First-principles data

Formula  Symmetry  System  Method  Remark  Result
SnTa2O6  C2/c, No. 15  conduction electrons  r²SCAN+SOC  -  Seebeck coefficient (1e+18 cm⁻³ doping, 300 K) -717 μV/K; Seebeck coefficient (1e+19 cm⁻³ doping, 300 K) -519 μV/K; Seebeck coefficient (1e+20 cm⁻³ doping, 300 K) -320 μV/K; Seebeck coefficient (1e+21 cm⁻³ doping, 300 K) -121 μV/K
Sr2AuP  P21/m, No. 11  conduction electrons  HSE06+SOC  -  Seebeck coefficient (1e+18 cm⁻³ doping, 300 K) -466 μV/K; Seebeck coefficient (1e+19 cm⁻³ doping, 300 K) -270 μV/K; Seebeck coefficient (1e+20 cm⁻³ doping, 300 K) -95 μV/K; Seebeck coefficient (1e+21 cm⁻³ doping, 300 K) -43 μV/K
WO2Cl2  Pmc21, No. 26  mobile holes (h⁺)  HSE06+SOC  -  Seebeck coefficient (1e+18 cm⁻³ doping, 300 K) 705 μV/K; Seebeck coefficient (1e+19 cm⁻³ doping, 300 K) 507 μV/K; Seebeck coefficient (1e+20 cm⁻³ doping, 300 K) 315 μV/K; Seebeck coefficient (1e+21 cm⁻³ doping, 300 K) 152 μV/K
Ga4SnS7  Pc, No. 7  conduction electrons  HSE06+SOC  -  Seebeck coefficient (1e+18 cm⁻³ doping, 300 K) -426 μV/K; Seebeck coefficient (1e+19 cm⁻³ doping, 300 K) -234 μV/K; Seebeck coefficient (1e+20 cm⁻³ doping, 300 K) -84 μV/K; Seebeck coefficient (1e+21 cm⁻³ doping, 300 K) -35 μV/K
LaAs2P  Pm  holes  HSE06+SOC  -  Seebeck coefficient (1e+18 cm⁻³ doping, 300 K) 49 μV/K; Seebeck coefficient (1e+19 cm⁻³ doping, 300 K) 130 μV/K; Seebeck coefficient (1e+20 cm⁻³ doping, 300 K) 83 μV/K; Seebeck coefficient (1e+21 cm⁻³ doping, 300 K) 53 μV/K
CaIn2P2  P63/mmc, No. 194  mobile holes (h⁺)  HSE06+SOC  -  Seebeck coefficient (1e+18 cm⁻³ doping, 300 K) 359 μV/K; Seebeck coefficient (1e+19 cm⁻³ doping, 300 K) 173 μV/K; Seebeck coefficient (1e+20 cm⁻³ doping, 300 K) 48 μV/K
Ca5(AsO4)3F  P-1  electrons  r²SCAN+SOC  -  Seebeck coefficient (1e+18 cm⁻³ doping, 300 K) -404 μV/K; Seebeck coefficient (1e+19 cm⁻³ doping, 300 K) -213 μV/K; Seebeck coefficient (1e+20 cm⁻³ doping, 300 K) -68 μV/K
RbAuCl4  C2/c  holes  HSE06+SOC  The holes are so heavy that they may hop rather than move in bands, which the calculation assumes  Seebeck coefficient (1e+18 cm⁻³ doping, 300 K) 770 μV/K; Seebeck coefficient (1e+19 cm⁻³ doping, 300 K) 571 μV/K; Seebeck coefficient (1e+20 cm⁻³ doping, 300 K) 373 μV/K; Seebeck coefficient (1e+21 cm⁻³ doping, 300 K) 176 μV/K